Computed values

Within HSE06, BaTaVO6 (space group Pmc21) is found to have a calculated least direct gap of 3.25 eV and a calculated band gap with spin-orbit coupling of 2.72 eV.

Within r²SCAN, ordered Cd0.5Zn0.5Sb0.5As0.5 (space group P212121) is found to have a formation energy of -0.1 eV/atom.

Within phonons at Γ and the response to a field (r2SCAN+rVV10), CdI (space group P63/mmc) (temperature: 600, bands: hse06, carriers: holes, doping: 19) is found to have a static permittivity, as AMSET was given it of 8.2 and a polar phonon's effective energy of 14 meV.

Within r²SCAN, Ir3Sn3Ge4 (space group Im-3m) is found to have a formation energy of -0.2 eV/atom.